DFT results

- gaseous BCl2(NH2), name: aminodichloroborane: binary-encounter-Bethe (BEB) theory on Hartree-Fock orbitals with an ωB97M-V threshold (remark: not checked against measurements) electron-impact ionization rate coefficient (Maxwellian electrons, kT = 2 eV) 1.5e-16 m³/s, electron-impact ionization rate coefficient (Maxwellian electrons, kT = 3 eV) 1.5e-15 m³/s, electron-impact ionization rate coefficient (Maxwellian electrons, kT = 5 eV) 1.2e-14 m³/s, electron-impact ionization rate coefficient (Maxwellian electrons, kT = 10 eV) 6.6e-14 m³/s
- tetragonal polymorph of HfO2 (P42/nmc), clamped to the polar phase's (001) plane at 0% biaxial strain, in its own lowest orientation: r2SCAN (remark: not checked against measurements) shortest edge of the pseudocubic cell 5.030 Å, middle edge of the pseudocubic cell 5.060 Å, longest edge of the pseudocubic cell 5.247 Å
- protonolysis reaction PtCl2(CO)2(g) + HCOOH(g) → Pt(HCOO)Cl(CO)2(g) + HCl(g): PBE0-D3(BJ)//ωB97X-D3(BJ) (remark: the same calculation in ωB97M-V missed its lab check on transition metals' reaction enthalpies) reaction enthalpy at 298 K 30.2 kJ/mol
- aqueous-phase ring-opening Si–O cleavage by H3PO4 at the SiF2-O linkage of SiF2O(SiH2O)2 (a cluster model of strained SiO2), 3 further explicit waters, etchant at 1 mol/L, associative path: PBE0-D3(BJ)/SMD//B3LYP-D4 (remark: this method missed its lab check) Gibbs energy of the reactant complex relative to the separated reactants (25 °C) 27.4 kJ/mol, Gibbs energy of the first intermediate relative to the separated reactants (adduct, 25 °C) 35.3 kJ/mol, Gibbs energy of the second transition state relative to the separated reactants (H transfer, 25 °C) 40.7 kJ/mol, Gibbs energy of the second intermediate relative to the separated reactants (adduct, 25 °C) 42.9 kJ/mol, Gibbs energy of the third transition state relative to the separated reactants (Si-O breaks, 25 °C) 46.9 kJ/mol, Gibbs energy of the product complex relative to the separated reactants (25 °C) 4.3 kJ/mol
- freestanding (110)-oriented tetragonal ZrO2 (P42/nmc) thin film with a thickness of 6 cation layers, indexed on a 3.6 × 3.6 × 5.2 Å cell, with 1 H2O taken up on each face per 26 Å² cell: HSE06 on r2SCAN+rVV10 geometries (remark: not checked against measurements; it may have no barrier to the lower form; sensitive to the arrangement of H; only metastable) magnitude of the difference between its faces' vacuum levels 0.09 eV, change in ionisation energy from the bare film (from the bulk band edge, mean of both faces) -0.96 eV
- tetragonal perovskite BTO, ruthenium substituting for titanium (Ru_Ti), in the growth that favours it most, with chemical potentials relative to the elements of -1.98 eV for Ru and -8.73 eV for Ti: r2SCAN with HSE06 band edges (remark: the perfect host is probably unstable at 0 K; not checked against measurements) formation energy with Fermi level at valence band top (charge -2) 4.72 eV, formation energy with Fermi level in mid gap -0.32 eV
- the aqueous reaction H2O + SiF2(OH)(CH2SiH3) → SiH3(CH3) + SiF2(OH)2, undissociated molecules at 1 mol/L in pure water, no explicit solvent: ωB97M-V/SMD//B3LYP-D4 (remark: checked against only a few measurements) Gibbs energy of reaction at 25 °C -88.8 kJ/mol, electronic energy of reaction -73.1 kJ/mol
- gas-phase reaction GaMe2(SiH3) → GaMe(SiH3) + Me: r2SCAN-D4//PBE0-D3(BJ) (remark: not checked against measurements) bond dissociation enthalpy at 298 K 283.5 kJ/mol
- substrate-free film of 8 cation planes cut parallel to (100) from a halite-type MgO crystal (Fm-3m), 2×2 cell, with 1 NH3 taken up on each face per 35 Å² cell: r2SCAN+rVV10 (remark: not checked against measurements) change from the bulk in the spacing between cation layers 1 and 2 (counted from the surface, mean of both faces) -0.7 %, change from the bulk in the spacing between cation layers 2 and 3 (counted from the surface, mean of both faces) 0.3 %, change from the bulk in the spacing between cation layers 3 and 4 (counted from the surface, mean of both faces) 0.1 %, change from the bulk in the spacing between cation layers 4 and 5 (counted from the surface, mean of both faces) 0.1 %
- amorphous In-Ga-Zn-O (In:Ga:Zn = 3:1:2), Zn atom (bonded to 5 O at 1.99 to 2.39 Å), defect-free, quenched sample 5: r2SCAN (remark: such values missed their lab check; a learned potential made the glass; the sign means little, as η is near 1) quadrupole coupling C_Q of ⁶⁷Zn -18.2 MHz, field-gradient asymmetry η 1
- wurtzite-type AlN with strontium substituted on 4.17% and zirconium on 4.17% of the cation sites, stress-free, one quasi-random Al44Sr2Zr2N48 cell: PBEsol longitudinal sound speed along c at open circuit 9.75 km/s
- amorphous In-Ga-Zn oxide (In:Ga:Zn = 1:3:6), O atom (neighbours Ga at 1.78 Å (which has 3 O), Ga at 1.79 Å (4 O), Zn at 2.25 Å (5 O); 2.64 Å from the defect) at an O vacancy (charge +1; the missing O was bonded to 1 Ga and 3 Zn; nearest metals Ga at 1.8 Å, Zn at 1.9 Å, Zn at 2.1 Å, Zn at 2.6 Å and Zn at 3.3 Å): HSE06 on r2SCAN geometries (remark: not checked against measurements; a learned potential made the glass; this form is never the stable one in HSE06) isotropic ¹⁷O hyperfine coupling -48.2 MHz, principal ¹⁷O hyperfine value (smallest in size) -36.6 MHz, principal ¹⁷O hyperfine value (middle in size) -36.8 MHz, principal ¹⁷O hyperfine value (largest in size) -71.2 MHz
- metal-insulator-metal stack (amorphous Al2O3, Mo(110) electrodes, O excess of 6.2 atoms/nm²), O atom (bonded to 4 Al at 1.82 to 2.14 Å; 4.4 Å into the amorphous Al2O3 from the electrode's outer plane) in a stack: PBEsol ΔSCF on r2SCAN geometries (remark: atoms' shifts narrowly missed their lab check; one small model of the interface; the stack has a lower, rebuilt form; the shift's zero is unsure by a few tenths of an eV) core-level O 1s binding-energy shift (relative to the mean line 3 to 5.5 Å from the metal in the amorphous Al2O3) 1.15 eV, initial-state part of the O 1s shift (relative to the mean line 3 to 5.5 Å from the metal in the amorphous Al2O3) 1.11 eV, final-state (screening) part of the O 1s shift (relative to the mean line 3 to 5.5 Å from the metal in the amorphous Al2O3) 0.04 eV
- gas-phase electron–MoO2F collision process yielding the MoO2⁺ fragment ion, a neutral F atom and 2 free electrons: B2GP-PLYP-D3(BJ)//ωB97X-D3(BJ) (remark: not checked against measurements; spin-contaminated) thermochemical threshold energy at 0 K 14.48 eV
- clean (110)-oriented RuAl surface, surface Ru atom (bonded to H, 6 Al and 4 Ru; level with the adsorbate-free surface's top heavy atom; one of 2 alike) beside reacted SiH3Cl (split into SiH (on Ru), 2 × H (on Ru) and Cl (on Al and Ru)), coverage 1.00 per nm²: r2SCAN on r2SCAN+rVV10 geometries (remark: other products may be lower) Bader charge of Ru (ground state) -1.64 e, Bader charge of Ru (with the core hole, counting its charge) -1.50 e
- an extra Mo atom in hydrogenated amorphous silicon nitride (SiN:H) with 20% H, charge +3, Fermi level at mid-gap, mean over cells' lowest sites: PBEsol on r2SCAN geometries (remark: not checked against measurements; the glass is a bond-switching model; the guest binds to a flaw of the glass in some cells) solution energy (against bulk Mo) 5.94 eV, solution energy (against a free Mo atom) -1.18 eV
- gaseous (tert-butylimido)tris(ethylmethylamido)tantalum (Ta(NtBu)(NEtMe)3), C atom (bonded to 2 H, N and C; one of 3 alike), isolated molecule: HSE06 ΔSCF on r2SCAN+rVV10 geometries (remark: its lab check passed, but lacked some of these elements) core-level C 1s binding energy (from the vacuum level, calibrated to one measured line) 290.85 eV, core-level C 1s binding-energy shift (relative to C bonded to 4 H in gaseous CH4) 0.01 eV
- amorphous oxide of Ga and Zn in the atomic ratio 1:2, Zn atom (bonded to 4 O at 1.92 to 2.05 Å) (the higher in coupling of 2 such), defect-free, quenched sample 2: r2SCAN with semicore states (remark: such values missed their lab check; a learned potential made the glass) quadrupole coupling C_Q of ⁶⁷Zn 9.5 MHz
- clean NiSi(010) (Pnma setting, b the shortest axis), surface Ni atom (bonded to 5 Si, and to 2 C of the adsorbate; 0.2 Å above the adsorbate-free surface's top heavy atom) beside reacted MgCp2 (split into C5H5Mg (on Ni) and C5H5 (on Ni and Si)), coverage 0.89 per nm²: r2SCAN ΔSCF on r2SCAN+rVV10 geometries (remark: its lab check passed, but had no case like this; the thin slab distorts; the surface is metastable, as it has a lower form; its calibration, in a metal, may not carry over; other products may be lower) core-level Ni 2p3/2 binding energy (from the Fermi level, calibrated to one measured line) 852.81 eV
- gas-phase reaction AlHI2 → AlI2 + H: RPBE//PBE0-D3(BJ) (remark: not checked against measurements) reaction enthalpy at 298 K 300.6 kJ/mol
- BaGe (Cmcm), r2SCAN structure, axes c < a < b: PBEsol + Boltzmann transport with a constant mean free path (remark: not checked against measurements) transverse orbital magnetoresistance Δρ/ρ (averaged over three axes, with field times mean free path at 100 T nm) 2.1 %, transverse orbital magnetoresistance Δρ/ρ (averaged over three axes, with field times mean free path at 1000 T nm) 99 %, longitudinal orbital magnetoresistance Δρ/ρ (averaged over three axes, with field times mean free path at 100 T nm) 0.31 %, longitudinal orbital magnetoresistance Δρ/ρ (averaged over three axes, with field times mean free path at 1000 T nm) 5.3 %
- P_Al defect 2.5 Å beneath the Al/Sc-terminated (111) surface of Al3Sc: BEEF-vdW on rescaled rev-vdW-DF2 geometries (remark: the same calculation in rev-vdW-DF2 missed its lab check on pure metals) substitution energy (P taken from gaseous PH3 minus 3/2 H2, Al returned to solid Al) -0.39 eV, segregation energy (from the like site 4.9 Å deep, negative if this site is favored) -0.29 eV
- an isolated pair of neutral S and Pd atoms, lowest electronic state found, relative to the separate atoms: scalar-relativistic LDA (remark: not checked against measurements) interaction energy (0.6 Å apart) 762.8 eV, interaction energy (0.7 Å apart) 462.2 eV, interaction energy (0.8 Å apart) 280.0 eV, interaction energy (0.9 Å apart) 166.1 eV, interaction energy (1 Å apart) 98.89 eV, interaction energy (1.1 Å apart) 59.23 eV
- gas-phase reaction Si(CH3)3(N(CH3)2) + cyclo[OSiH2OSiH2OSiH2] → Si(CH3)3(OSiH2OSiH2OSiH2N(CH3)2), second reactant: a molecular model of a siloxane ring of three Si; surface modeled: silica: transition-state theory with Eckart tunneling on ωB97M-V//ωB97X-D3(BJ) (remark: not checked against measurements) log10 of the reaction probability per collision (100 °C, high-pressure limit) -20.5, log10 of the reaction probability per collision (200 °C, high-pressure limit) -17.7, log10 of the reaction probability per collision (300 °C, high-pressure limit) -15.8, log10 of the reaction probability per collision (400 °C, high-pressure limit) -14.5